Relaxed structures from a DFT study of these cases:
- an O vacancy with added F near the interface of SiO2 on GaN(1-100)
- an O vacancy near the interface of SiO2 on GaN(1-100)

They can include metastable forms and reference structures, such as a clean host or a free molecule. Learned potentials proposed many of the starting structures, and made any amorphous part.

A periodic cell (FGa80H4N80O70Si35, charge +1), relaxed in r2SCAN:
270
Lattice="12.7344 0 0 0 10.3688 0 -0.7418 0.9081 25.2844" pbc="T T T"
N 10.907 4.746 0.446
Ga 10.956 2.791 0.625
Ga 10.935 7.973 0.594
Ga 1.401 8.071 0.61
N 10.857 9.943 0.611
N 1.479 10.056 0.587
Ga 1.422 2.822 0.668
N 1.413 4.778 0.666
N 4.596 4.899 0.671
Ga 7.75 8.103 0.66
Ga 4.587 2.955 0.842
Ga 4.559 8.1 0.785
N 4.641 10.061 0.786
N 7.712 10.187 0.792
N 7.736 4.723 0.899
Ga 7.771 2.83 1.208
Ga 12.541 0.272 1.493
Ga 12.506 5.46 1.48
N 12.542 2.221 1.585
Ga 2.967 5.519 1.614
Ga 9.393 5.468 1.619
N 9.344 7.414 1.615
N 12.537 7.414 1.557
Ga 2.993 0.32 1.684
Ga 9.383 0.26 1.712
N 2.988 2.27 1.691
Ga 6.149 5.532 1.739
N 2.939 7.461 1.659
N 6.186 7.472 1.679
Ga 6.145 0.32 1.821
N 9.452 2.204 1.753
N 6.112 2.261 1.852
Ga 12.537 2.863 3.427
N 2.98 4.848 3.445
N 12.519 4.825 3.353
Ga 12.534 8.043 3.412
N 12.537 10.005 3.36
Ga 2.966 2.892 3.516
N 9.379 4.829 3.458
N 6.153 4.855 3.54
Ga 9.363 8.028 3.477
Ga 2.953 8.064 3.5
Ga 6.172 8.06 3.541
N 2.98 10.019 3.485
N 9.356 9.982 3.504
Ga 9.419 2.877 3.575
N 6.168 10.007 3.586
Ga 6.14 2.905 3.654
Ga 1.363 0.28 4.371
Ga 10.98 0.257 4.383
N 1.368 2.235 4.386
N 7.792 2.24 4.441
N 10.995 2.213 4.424
Ga 1.361 5.466 4.356
Ga 4.542 5.488 4.436
Ga 7.785 5.471 4.424
Ga 10.977 5.464 4.381
N 1.362 7.417 4.397
N 4.551 7.433 4.419
N 7.776 7.414 4.42
N 10.968 7.413 4.385
Ga 4.547 0.285 4.458
Ga 7.783 0.279 4.456
N 4.537 2.238 4.463
Ga 1.368 2.865 6.229
N 1.369 4.821 6.198
N 7.778 4.818 6.246
N 10.956 4.816 6.215
Ga 10.968 8.04 6.244
N 1.373 10 6.203
N 10.961 9.992 6.215
Ga 4.555 2.872 6.289
Ga 7.783 2.866 6.285
Ga 10.964 2.86 6.258
N 4.563 4.825 6.255
Ga 1.375 8.046 6.251
Ga 4.553 8.05 6.276
Ga 7.772 8.044 6.271
N 4.555 9.999 6.264
N 7.771 9.996 6.265
N 2.953 2.217 7.139
N 6.174 2.221 7.148
Ga -0.197 0.26 7.167
Ga 2.951 0.264 7.162
Ga 6.16 0.266 7.162
Ga 9.377 0.262 7.162
N -0.201 2.215 7.168
N 9.375 2.218 7.177
Ga 9.375 5.45 7.174
Ga -0.204 5.453 7.174
Ga 2.954 5.461 7.154
Ga 6.175 5.456 7.165
N -0.19 7.405 7.207
N 2.957 7.412 7.194
N 6.158 7.405 7.161
N 9.378 7.401 7.159
Ga -0.214 2.854 9.001
Ga 2.958 2.855 8.963
Ga 6.177 2.856 8.985
Ga 9.364 2.851 9.024
N -0.213 4.811 9.01
N 2.958 4.813 8.975
N 6.184 4.808 8.992
N 9.372 4.801 9.005
Ga 6.152 8.033 9.01
Ga 9.383 8.033 9.001
N -0.202 9.982 8.992
N 2.953 9.985 8.982
N 6.153 9.982 8.974
N 9.366 9.987 8.984
Ga -0.176 8.035 9.073
Ga 2.955 8.042 9.062
N 4.566 2.195 9.824
N 1.38 2.191 9.865
N 7.759 2.216 9.918
Ga 7.784 5.42 9.943
Ga 1.38 5.471 9.928
Ga 4.569 5.455 9.875
N 7.773 7.371 9.857
Ga 1.381 10.596 9.945
Ga 4.552 10.606 9.896
Ga 7.749 10.63 9.873
Ga 10.951 10.622 9.924
N 10.945 2.215 9.954
Ga 10.937 5.426 9.983
N 4.555 7.402 9.964
N 10.96 7.381 9.969
N 1.403 7.415 10.086
Ga 1.393 2.88 11.648
Ga 4.548 2.856 11.617
N 1.373 4.844 11.734
N 4.572 4.81 11.671
Ga 7.777 8.024 11.653
N 4.527 9.954 11.706
N 7.732 9.97 11.665
N 10.947 9.961 11.735
Ga 7.735 2.837 11.773
Ga 10.956 2.858 11.802
N 7.806 4.778 11.791
N 10.915 4.806 11.839
Ga 4.572 8.023 11.834
Ga 10.955 8.01 11.802
N 1.379 9.945 11.766
Ga 1.408 8.026 12.031
N 2.973 2.228 12.509
N 6.09 2.131 12.589
N -0.139 2.165 12.623
N 9.341 2.15 12.634
N 6.243 7.321 12.603
Ga 6.135 10.534 12.635
Ga 9.322 10.587 12.607
Ga 2.998 5.411 12.662
Ga 6.161 5.364 12.652
N 9.315 7.405 12.671
Ga -0.205 10.565 12.707
Ga 2.968 10.618 12.711
Ga -0.199 5.391 12.774
Ga 9.34 5.418 12.865
N -0.242 7.343 12.948
N 3.089 7.376 13.084
H 9.331 2.436 13.616
Si 2.977 2.848 14.162
Si 5.848 2.774 14.209
O 3.012 4.435 14.163
O 6.088 4.353 14.169
O 6.058 9.526 14.163
O 9.145 9.77 14.199
H 2.892 10.284 14.187
Si 0.089 2.786 14.253
O -0.113 4.372 14.275
Si 6.341 7.954 14.251
Si 9.191 8.175 14.273
O -0.275 9.65 14.29
O 9.392 4.934 14.643
Si 12.118 8.109 14.555
O 1.568 2.322 14.781
O 4.381 2.3 14.767
O 5.168 7.059 14.929
Si 3.593 7.486 14.861
O 7.796 7.596 14.896
O 11.665 1.979 15.036
O 10.575 7.736 14.962
O 6.945 1.975 15.072
O 3.658 8.912 15.671
O 2.731 6.474 15.776
O 0.114 7.496 15.847
Si 9.366 4.592 16.223
Si 11.396 2.279 16.598
Si 7.215 2.379 16.608
O 8.056 3.731 16.612
O 10.639 3.688 16.683
O 10.575 1.057 17.24
O 7.957 1.134 17.285
O 0.11 2.367 17.295
O 9.357 5.801 17.304
Si 3.832 9.109 17.286
O 5.815 2.597 17.378
Si 2.681 6.393 17.406
Si -0.025 7.557 17.473
O 2.677 10.178 17.677
O 1.165 6.561 17.946
O 3.599 7.627 17.92
O 0.233 9.105 17.88
O 3.281 5.032 18.024
O 5.214 9.598 17.996
Si 9.268 0.945 18.173
O 11.341 7.129 18.2
Si 9.959 6.424 18.665
Si 1.424 9.862 18.655
O 9.231 9.859 18.811
Si 0.435 2.346 18.874
Si 5.58 2.577 18.968
O 1.517 3.457 19.185
O 0.911 0.867 19.321
O 9.322 2.093 19.324
O 4.029 2.843 19.284
Si 2.978 4.056 19.279
O 8.815 7.403 19.265
O 5.985 1.158 19.621
O 6.479 3.788 19.584
Si 5.616 9.952 19.551
O 11.854 2.81 19.662
O 1.968 8.812 19.747
Si 8.554 8.864 19.875
O 10.275 5.449 19.952
O 6.955 9.141 20.028
Si 10.541 2.258 20.385
O 4.34 9.69 20.55
O 3.033 4.82 20.7
O 10.904 0.793 20.925
Si 3.07 8.724 20.916
Si 6.688 4.27 21.103
O 3.779 7.282 21.095
O 9.391 9.032 21.28
Si 9.721 4.904 21.379
O 8.09 5.01 21.378
O 10.108 3.333 21.507
O 5.48 5.25 21.556
Si 3.936 5.769 21.608
O 12.057 8.917 21.826
Si 10.705 9.837 21.813
F 6.68 2.893 21.905
O 2.109 9.045 22.186
O 10.349 5.667 22.713
Si 0.614 9.233 22.796
O 0.336 10.826 23.11
O 3.384 5.751 23.157
O 10.501 10.435 23.312
O 2.638 0.935 23.801
O 5.445 0.956 23.808
O 8.234 0.977 23.753
O 8.227 6.249 23.896
O 6.34 4.186 23.965
O 5.641 6.628 24.033
Si 9.84 6.388 24.087
Si 1.093 1.295 24.236
O 0.551 8.394 24.18
Si 9.804 1.133 24.26
O 10.235 7.915 24.31
O 10.174 2.688 24.376
O 0.773 2.856 24.353
Si 4.039 6.596 24.364
H 7.038 8.755 24.433
Si 4.002 1.395 24.487
Si 6.862 1.357 24.45
Si 6.862 5.719 24.466
O 3.612 8.124 24.492
O 4.025 2.979 24.579
O 7.064 3.108 24.658
H 0.704 6.043 24.99

A periodic cell (FGa80H4N80O70Si35, charge -1), relaxed in r2SCAN:
270
Lattice="12.7344 0 0 0 10.3688 0 -0.7418 0.9081 25.2844" pbc="T T T"
N 10.889 4.721 0.433
Ga 10.901 2.752 0.592
N 4.573 4.856 0.648
Ga 10.942 7.95 0.64
Ga 1.401 8.052 0.612
N 10.859 9.904 0.646
N 1.467 10.042 0.601
Ga 1.407 2.807 0.676
N 7.712 4.671 0.711
N 1.397 4.761 0.67
Ga 7.737 8.04 0.695
Ga 4.6 2.903 0.8
Ga 4.553 8.074 0.805
N 4.625 10.03 0.838
Ga 7.733 2.759 0.925
N 7.705 9.999 0.907
Ga 12.522 0.253 1.487
Ga 9.332 5.391 1.542
Ga 12.478 5.439 1.463
N 12.515 2.203 1.571
Ga 2.971 5.495 1.596
N 9.35 7.338 1.625
N 12.554 7.391 1.595
Ga 9.346 0.238 1.713
Ga 2.99 0.297 1.69
N 2.982 2.248 1.683
N 9.404 2.183 1.727
Ga 6.173 5.451 1.651
N 2.922 7.436 1.69
N 6.158 7.393 1.695
Ga 6.161 0.293 1.83
N 6.12 2.232 1.833
Ga 12.513 2.84 3.407
N 2.97 4.825 3.443
N 9.351 4.797 3.427
N 12.507 4.802 3.352
Ga 12.534 8.023 3.423
N 12.531 9.988 3.375
Ga 9.375 2.844 3.515
Ga 2.968 2.87 3.498
N 6.154 4.823 3.504
Ga 2.942 8.042 3.508
Ga 6.16 8.022 3.522
Ga 9.356 7.994 3.457
N 2.967 9.999 3.505
N 9.356 9.951 3.524
Ga 6.153 2.874 3.602
N 6.153 9.971 3.612
Ga 1.351 5.444 4.339
Ga 10.948 5.436 4.344
Ga 7.776 0.247 4.448
Ga 10.966 0.241 4.375
Ga 1.353 0.265 4.369
N 1.357 2.221 4.379
N 7.78 2.206 4.448
N 10.966 2.197 4.411
Ga 7.772 5.442 4.389
Ga 4.549 5.46 4.4
N 1.355 7.395 4.421
N 4.542 7.405 4.432
N 7.768 7.387 4.422
N 10.96 7.386 4.392
Ga 4.543 0.266 4.454
N 4.539 2.219 4.456
Ga 1.361 2.85 6.213
Ga 10.946 2.844 6.232
N 1.362 4.805 6.197
N 4.559 4.81 6.243
N 7.767 4.801 6.236
N 10.942 4.8 6.203
Ga 10.958 8.023 6.232
N 1.366 9.987 6.215
N 10.955 9.976 6.223
Ga 7.772 2.847 6.266
Ga 4.553 2.857 6.267
Ga 1.369 8.031 6.252
Ga 4.547 8.033 6.267
Ga 7.763 8.025 6.255
N 4.546 9.983 6.275
N 7.764 9.976 6.276
N 2.948 2.207 7.139
Ga 2.95 5.446 7.136
Ga 6.168 5.44 7.148
N 6.165 2.208 7.156
N 9.364 2.204 7.18
N 12.521 2.204 7.16
Ga 9.362 5.434 7.154
Ga 12.518 5.439 7.154
N -0.2 7.391 7.212
N 2.952 7.398 7.204
N 6.152 7.391 7.167
N 9.37 7.386 7.16
Ga -0.206 10.617 7.16
Ga 2.946 10.622 7.158
Ga 6.154 10.62 7.156
Ga 9.369 10.617 7.155
Ga -0.223 2.844 8.986
Ga 2.956 2.846 8.956
Ga 6.169 2.849 8.981
Ga 9.353 2.842 9.015
N -0.222 4.801 9.002
N 2.951 4.804 8.97
N 6.175 4.802 8.99
N 9.361 4.793 8.999
Ga 6.146 8.025 9.003
Ga 9.376 8.024 8.99
N -0.206 9.973 8.995
N 2.951 9.978 8.989
N 6.148 9.974 8.98
N 9.36 9.979 8.989
Ga -0.181 8.024 9.064
Ga 2.953 8.033 9.058
N 4.562 2.19 9.839
N 1.373 2.184 9.861
N 7.749 2.214 9.931
N 10.937 2.207 9.949
Ga 4.559 5.449 9.867
Ga 7.775 5.413 9.934
Ga 1.371 5.462 9.916
N 7.768 7.365 9.858
Ga 1.378 10.588 9.941
Ga 4.549 10.6 9.898
Ga 7.743 10.628 9.869
Ga 10.948 10.615 9.918
Ga 10.929 5.418 9.969
N 4.551 7.397 9.973
N 10.954 7.373 9.965
N 1.399 7.406 10.087
Ga 1.386 2.873 11.64
Ga 4.547 2.852 11.633
Ga 7.777 8.03 11.647
N 1.365 4.837 11.727
N 4.561 4.808 11.668
N 4.528 9.956 11.714
N 7.729 9.975 11.667
N 10.948 9.956 11.735
Ga 7.724 2.837 11.785
Ga 10.948 2.852 11.791
N 7.795 4.779 11.79
N 10.904 4.8 11.829
Ga 4.571 8.023 11.839
Ga 10.956 8.004 11.791
N 1.381 9.936 11.765
Ga 1.409 8.015 12.026
N 2.962 2.225 12.514
N 6.088 2.136 12.637
N -0.147 2.154 12.613
N 9.336 2.15 12.638
Ga 6.15 5.375 12.642
N 6.248 7.331 12.603
Ga 6.135 10.542 12.643
Ga 9.323 10.587 12.6
Ga 2.99 5.411 12.66
N 9.317 7.413 12.664
Ga -0.203 10.552 12.708
Ga 2.965 10.614 12.715
Ga -0.209 5.374 12.766
Ga 9.332 5.427 12.853
N -0.243 7.326 12.932
N 3.095 7.37 13.099
H 9.339 2.429 13.622
Si 2.94 2.849 14.166
O 2.943 4.436 14.159
O 6.019 4.385 14.16
O 6.079 9.535 14.169
O 9.157 9.775 14.195
H 2.892 10.281 14.191
Si 0.058 2.763 14.251
Si 5.812 2.805 14.252
O -0.161 4.347 14.269
Si 6.358 7.963 14.252
Si 9.206 8.18 14.268
O -0.237 9.62 14.285
Si 12.14 8.081 14.545
O 9.376 4.997 14.633
O 1.537 2.304 14.78
O 4.339 2.322 14.787
O 5.197 7.065 14.933
Si 3.62 7.482 14.886
O 7.813 7.605 14.895
O 11.639 1.926 15.009
O 10.591 7.745 14.954
O 6.867 2.076 15.203
O 3.687 8.917 15.673
O 2.809 6.454 15.822
O 0.139 7.407 15.804
Si 9.299 4.649 16.216
Si 11.321 2.227 16.566
O 10.41 3.534 16.601
O 7.871 4.006 16.593
Si 7.158 2.578 16.721
O 10.619 0.964 17.262
O 8.052 1.386 17.292
O 0.008 2.496 17.258
O 9.511 5.822 17.305
Si 3.89 9.149 17.29
Si 0.048 7.544 17.436
Si 2.768 6.401 17.462
O 5.832 2.726 17.601
O 0.337 9.113 17.714
O 2.749 10.237 17.661
O 1.228 6.554 17.941
O 3.635 7.681 17.94
O 5.278 9.626 17.982
O 3.412 5.088 18.121
Si 9.302 1.038 18.206
O 11.427 7.186 18.213
Si 1.45 9.899 18.572
Si 10.046 6.469 18.69
Si 0.459 2.403 18.806
O 9.105 9.973 18.842
O 1.649 3.418 18.971
O 0.865 0.888 19.184
Si 5.694 2.661 19.231
O 8.893 7.476 19.21
O 9.48 2.209 19.305
Si 3.039 4.078 19.348
O 4.12 2.912 19.519
Si 5.639 9.956 19.567
O 6.042 1.135 19.68
O 11.997 2.887 19.75
O 1.925 8.87 19.705
O 6.618 3.759 19.907
Si 8.547 8.892 19.887
O 10.372 5.534 19.989
O 6.937 9.081 20.056
Si 10.648 2.336 20.423
O 4.32 9.686 20.5
O 2.825 4.855 20.747
O 10.94 0.837 20.922
Si 3.029 8.756 20.877
O 3.645 7.292 21.05
O 8.15 5.063 21.3
O 5.341 5.31 21.35
O 9.421 9.068 21.264
Si 9.732 4.96 21.39
O 10.203 3.405 21.532
Si 6.674 4.321 21.549
Si 3.845 5.787 21.582
O 12.079 8.947 21.801
Si 10.732 9.875 21.807
F 6.473 2.777 22.037
O 2.1 9.116 22.15
O 10.323 5.711 22.755
Si 0.619 9.269 22.792
O 0.344 10.86 23.105
O 6.761 4.74 23.25
O 3.38 5.775 23.16
O 10.552 10.44 23.309
O 8.226 11.044 23.831
O 2.642 0.893 23.851
O 5.433 11.068 23.91
O 8.275 6.744 24.019
Si 9.869 6.485 24.108
O 5.598 6.874 24.137
Si 6.903 5.931 24.231
O 0.579 8.426 24.168
Si 9.757 1.049 24.28
Si 1.106 1.288 24.255
O 10.107 2.611 24.373
O 0.789 2.851 24.363
Si 4.014 6.633 24.364
O 10.508 7.921 24.376
Si 6.87 1.189 24.534
Si 4.042 1.316 24.504
O 3.437 8.11 24.541
H 7.007 8.77 24.473
O 4.074 2.91 24.551
O 6.976 2.747 24.697
H 0.692 6.014 24.989

A periodic cell (FGa80H4N80O70Si35, charge +1), relaxed in r2SCAN:
270
Lattice="12.7344 0 0 0 10.3688 0 -0.7418 0.9081 25.2844" pbc="T T T"
N 10.909 4.694 0.408
Ga 10.928 2.726 0.594
N 4.584 4.833 0.62
Ga 1.411 8.031 0.609
N 1.489 10.022 0.622
Ga 1.422 2.791 0.691
N 7.726 4.568 0.684
N 1.413 4.741 0.671
Ga 10.966 7.914 0.678
N 10.914 9.868 0.707
Ga 4.6 2.878 0.786
Ga 4.564 8.048 0.812
Ga 7.753 8.024 0.813
N 4.656 10.001 0.807
Ga 7.75 2.655 0.944
N 7.765 9.856 1.271
Ga 12.568 0.232 1.527
Ga 9.351 5.325 1.536
Ga 12.5 5.41 1.475
N 12.527 2.181 1.579
Ga 6.183 5.389 1.647
Ga 2.983 5.472 1.596
N 9.37 7.275 1.64
N 12.575 7.359 1.606
Ga 3.013 0.274 1.691
N 9.425 2.145 1.73
N 3.002 2.223 1.684
N 6.153 7.333 1.716
N 2.937 7.414 1.679
Ga 9.432 0.219 1.768
Ga 6.145 0.283 1.821
N 6.12 2.2 1.83
Ga 12.528 2.819 3.42
N 2.985 4.803 3.435
N 9.361 4.763 3.419
N 12.52 4.777 3.353
Ga 12.554 7.996 3.437
N 12.555 9.962 3.397
Ga 2.981 2.85 3.503
Ga 9.386 2.815 3.531
N 6.167 4.788 3.495
Ga 2.955 8.016 3.508
Ga 6.167 7.986 3.546
Ga 9.371 7.954 3.489
N 2.987 9.974 3.5
Ga 6.164 2.843 3.612
N 6.164 9.937 3.622
N 9.383 9.911 3.58
Ga 1.367 5.42 4.345
Ga 1.378 0.245 4.383
Ga 11.008 0.224 4.41
N 1.374 2.199 4.382
N 7.789 2.176 4.45
N 10.98 2.174 4.417
Ga 4.559 5.431 4.404
Ga 7.782 5.41 4.394
Ga 10.962 5.406 4.351
N 1.374 7.372 4.423
N 4.55 7.378 4.435
N 7.777 7.357 4.428
N 10.977 7.357 4.398
Ga 4.542 0.25 4.464
Ga 7.787 0.222 4.469
N 4.55 2.196 4.46
Ga 1.374 2.832 6.223
Ga 10.954 2.826 6.247
N 1.374 4.786 6.195
N 4.569 4.79 6.241
N 7.774 4.779 6.234
N 10.949 4.78 6.203
Ga 10.969 7.998 6.247
N 1.383 9.967 6.221
N 10.966 9.953 6.24
Ga 4.565 2.839 6.281
Ga 7.779 2.826 6.278
Ga 1.383 8.011 6.26
Ga 4.557 8.009 6.279
Ga 7.771 8.001 6.272
N 4.562 9.96 6.276
N 7.769 9.953 6.287
N 2.961 2.19 7.147
Ga 2.96 5.427 7.144
N -0.202 2.186 7.162
N 6.174 2.19 7.165
N 9.37 2.186 7.185
Ga -0.205 5.42 7.155
Ga 6.176 5.421 7.157
Ga 9.369 5.414 7.161
N -0.186 7.373 7.211
N 2.963 7.38 7.208
N 6.159 7.371 7.172
N 9.377 7.366 7.163
Ga -0.187 10.603 7.172
Ga 2.958 10.608 7.17
Ga 6.162 10.605 7.173
Ga 9.376 10.601 7.17
Ga -0.217 2.833 8.992
Ga 2.966 2.835 8.973
Ga 6.175 2.837 8.998
Ga 9.353 2.831 9.029
N -0.213 4.788 8.995
N 2.959 4.791 8.973
N 6.177 4.789 8.993
N 9.363 4.78 8.999
Ga 6.151 8.01 9.015
Ga 9.379 8.01 8.999
N -0.197 9.959 8.999
N 2.965 9.964 8.995
N 6.152 9.96 8.989
N 9.362 9.965 8.995
Ga -0.173 8.01 9.069
Ga 2.962 8.019 9.068
N 1.377 2.173 9.867
N 4.57 2.181 9.861
N 7.75 2.206 9.95
N 10.942 2.196 9.949
Ga 4.564 5.438 9.878
Ga 7.776 5.402 9.94
Ga 1.376 5.451 9.918
N 7.771 7.354 9.864
Ga 1.386 10.581 9.943
Ga 4.558 10.593 9.913
Ga 7.747 10.621 9.882
Ga 10.952 10.607 9.921
Ga 10.937 5.408 9.961
N 4.557 7.387 9.982
N 10.96 7.362 9.958
N 1.407 7.396 10.085
Ga 1.379 2.869 11.649
Ga 4.554 2.847 11.66
N 1.364 4.83 11.726
N 4.562 4.802 11.678
Ga 7.774 8.03 11.653
N 4.533 9.954 11.731
N 7.725 9.975 11.676
N 10.95 9.95 11.731
Ga 7.72 2.832 11.814
Ga 10.946 2.848 11.793
N 7.791 4.774 11.795
N 10.912 4.794 11.811
Ga 10.959 8.001 11.785
N 1.388 9.93 11.767
Ga 4.575 8.018 11.853
Ga 1.414 8.007 12.031
N 2.957 2.224 12.524
N -0.159 2.147 12.625
N 9.34 2.145 12.649
N 6.248 7.331 12.615
Ga 9.327 10.581 12.604
N 6.091 2.138 12.699
Ga 2.988 5.41 12.664
Ga 6.15 5.377 12.652
N 9.32 7.419 12.654
Ga 6.141 10.545 12.669
Ga -0.204 10.55 12.7
Ga 2.966 10.62 12.71
Ga -0.211 5.369 12.765
Ga 9.343 5.439 12.816
N -0.241 7.324 12.919
N 3.096 7.369 13.106
H 9.36 2.419 13.634
Si 2.91 2.859 14.175
O 2.904 4.446 14.166
O 5.989 4.407 14.177
O 6.087 9.536 14.19
O 9.153 9.772 14.197
H 2.883 10.268 14.192
Si 0.046 2.76 14.262
Si 5.771 2.831 14.307
O -0.173 4.343 14.266
Si 6.364 7.963 14.266
Si 9.21 8.177 14.265
O -0.231 9.624 14.273
Si 12.145 8.085 14.526
O 9.456 5.036 14.588
O 1.522 2.293 14.79
O 4.294 2.339 14.818
Si 3.617 7.49 14.892
O 7.822 7.594 14.897
O 10.6 7.752 14.945
O 5.194 7.081 14.953
O 11.656 1.935 15.074
O 6.738 2.137 15.36
O 3.67 8.94 15.665
O 2.813 6.474 15.85
O 0.157 7.416 15.779
Si 9.347 4.727 16.165
O 7.891 4.14 16.517
Si 11.37 2.328 16.615
O 10.381 3.57 16.609
Si 7.26 2.695 16.782
O 8.233 1.483 17.149
O 9.59 5.908 17.239
O 0.04 2.767 17.272
Si 3.868 9.206 17.275
O 10.777 1.076 17.441
Si 0.064 7.649 17.395
Si 2.745 6.461 17.485
O 0.354 9.233 17.581
O 2.762 10.336 17.626
O 6.192 2.931 17.948
O 1.212 6.654 17.963
O 3.605 7.753 17.959
O 5.256 9.679 17.988
Si 9.348 1.092 18.204
O 3.372 5.138 18.157
O 11.437 7.354 18.192
Si 1.411 10.051 18.475
Si 10.087 6.574 18.62
Si 0.405 2.568 18.834
O 9.045 10.02 18.786
O 0.826 1.038 19.085
O 8.886 7.518 19.148
O 1.563 3.58 19.204
O 4.056 2.8 19.292
Si 3.065 4.063 19.337
O 9.353 2.234 19.355
Si 5.652 2.611 19.426
Si 5.591 9.909 19.586
O 11.883 2.959 19.746
O 1.8 9.057 19.666
O 5.982 1.089 19.817
Si 8.518 8.924 19.828
O 10.43 5.629 19.92
O 6.907 9.051 20.034
Si 10.547 2.407 20.438
O 4.28 9.593 20.515
O 6.272 3.604 20.556
O 3.227 4.684 20.811
Si 2.876 8.814 20.821
O 3.24 7.259 20.891
O 10.874 0.931 20.984
O 8.158 5.382 21.134
O 9.373 9.115 21.212
Si 9.753 5.108 21.305
O 5.497 5.987 21.253
O 10.054 3.524 21.492
Si 6.663 4.874 21.469
Si 3.89 5.952 21.511
O 12.002 8.992 21.812
Si 10.66 9.923 21.796
O 2.019 9.178 22.139
F 7.186 1.786 22.233
O 10.339 5.787 22.697
Si 0.545 9.286 22.802
O 6.691 4.682 23.108
O 3.496 5.83 23.095
O 0.256 10.863 23.17
O 10.399 10.426 23.308
Si 6.86 1.464 23.736
O 5.402 11.085 23.788
O 2.616 0.88 23.855
O 8.266 6.62 23.964
Si 9.88 6.472 24.095
Si 6.905 5.827 24.23
O 5.655 6.83 24.153
O 0.546 8.411 24.163
O 8.13 10.93 24.22
Si 1.087 1.281 24.276
Si 9.713 0.997 24.381
O 10.012 2.572 24.39
O 0.778 2.845 24.377
Si 4.053 6.635 24.362
O 10.443 7.93 24.383
Si 4.035 1.295 24.475
O 4.072 2.89 24.531
O 3.499 8.119 24.519
H 6.916 8.732 24.575
O 6.871 2.728 24.667
H 0.701 5.986 24.988
